Task: estimate the DD-PBE0 on HSE06 geometries result for the S–vacancy pair in diamond-cubic Ge (at the measured lattice, charge -1, spin 1/2, about Cs symmetry, nucleus: Ge with 4 Ge at 2.46 to 2.53 Å, 2.53 Å from the atom with the most spin, mean of 2 alike) (remark: probably depends on the cell's size; sensitive to the k-mesh; the isotropic part lacks core polarization).
Answer: ⁷³Ge isotropic HF parameter a -23.6 MHz and uniaxial part (A∥ − A_iso)/2 of the Ge-73 hyperfine tensor -3.04 MHz

Task: estimate the DD-PBE0 on HSE06 geometries result for a Si substitutional on Zr paired with a Ge substitutional on Zr in monoclinic ZrO2 [P21/c] (charge -1, spin 1/2, about C1 symmetry, nucleus: Ge with 3 O at 1.82 to 1.87 Å, part of the defect and with the most spin) (remark: this charge is never the stable one; the isotropic part lacks core polarization).
Answer: ⁷³Ge isotropic HF parameter a -991 MHz and uniaxial part (A∥ − A_iso)/2 of the Ge-73 hyperfine tensor -15.2 MHz

Task: estimate the DD-PBE0 on HSE06 geometries result for an Y substitutional on Ge in hexagonal GeO2 (charge 0, spin 1/2, about C1 symmetry, nucleus: Ge with 4 O at 1.73 to 1.81 Å, 1.81 Å from the atom with the most spin) (remark: a lower, rearranged state exists; the isotropic part lacks core polarization).
Answer: ⁷³Ge isotropic HF parameter a 20.7 MHz and uniaxial part (A∥ − A_iso)/2 of the Ge-73 hyperfine tensor 0.52 MHz

Q: What does DD-PBE0 on HSE06 geometries give for a Ge substitutional on Si paired with a F substitutional on C in 4H-SiC [P63mc] (4H polytype, charge 0, spin 1/2, on the hexagonal site of Si and the quasi-cubic site of C, about C1 symmetry, nucleus: Ge with 3 C at 1.95 to 2.06 Å, part of the defect, 3.53 Å from the atom with the most spin) (remark: rough, as it's sensitive to the k-mesh; the isotropic part lacks core polarization)?
A: The ⁷³Ge isotropic HF parameter a is -3.84 MHz and the uniaxial part (A∥ − A_iso)/2 of the Ge-73 hyperfine tensor is -0.34 MHz.

Q: What does HSE06 give for a Ge substitutional on Al paired with a C substitutional on O in corundum (Al2O3) (charge 0, spin 1/2, about C1 symmetry, nucleus: Ge with 1 C at 1.83 Å and 5 O at 1.88 to 2.09 Å, part of the defect, 1.83 Å from the atom with the most spin) (remark: the isotropic part lacks core polarization)?
A: The ⁷³Ge isotropic HF parameter a is 27.2 MHz and the uniaxial part (A∥ − A_iso)/2 of the Ge-73 hyperfine tensor is -1.10 MHz.

Q: What does PBEsol on HSE06 geometries give for Co at an interstitial site in zinc-blende Si0.5Ge0.5 (an ordered alloy, charge +1, spin 1, about Td symmetry, nucleus: Ge with 4 Si at 2.40 to 2.44 Å and 1 Co at 2.81 Å, 2.81 Å from the atom with the most spin, mean of 6 alike) (remark: the isotropic part lacks core polarization)?
A: The ⁷³Ge isotropic HF parameter a is -3.66 MHz and the uniaxial part (A∥ − A_iso)/2 of the Ge-73 hyperfine tensor is 0.45 MHz.

Q: What does PBEsol on HSE06 geometries give for a Hf substitutional on Si paired with a Ge substitutional on Si in beta-Si3N4 [P63/m] (charge -1, spin 1/2, about C1 symmetry, nucleus: Ge with 4 N at 1.79 to 1.83 Å, part of the defect, 3.33 Å from the atom with the most spin) (remark: this charge is never the stable one; the isotropic part lacks core polarization)?
A: The ⁷³Ge isotropic HF parameter a is -1.04 MHz and the uniaxial part (A∥ − A_iso)/2 of the Ge-73 hyperfine tensor is -0.16 MHz.